Calculated properties

Compound & Space group & Case & Functional & Remark & Result \\
\hline
zinc-blende InP & F-43m & C on P's site next to C on P's site, charge +2 & r²SCAN & leaves out electrons in basins with no nucleus & Bader charge on a single In atom at 1.9 Å from the defect centre 0.59 e; avg. Bader charge (2 In sites, 3.0 Å from defect center) 0.91 e; avg. Bader charge (2 P sites, 3.5 Å from defect center) -0.82 e; avg. Bader charge (2 P sites, 3.6 Å from defect center) -0.80 e; avg. Bader charge (2 In sites, 3.9 Å from defect center) 0.74 e; Bader charge on a single In atom at 4.0 Å from the defect centre 0.92 e \\
gaseous TiHF & - & name: fluorohydridotitanium & binary-encounter-Bethe (BEB) theory on G0W0 levels//ωB97X-D3(BJ) & not checked against measurements & maximum total EI cross section 5.96 Å²; electron energy at which the ionization cross section peaks 84 eV \\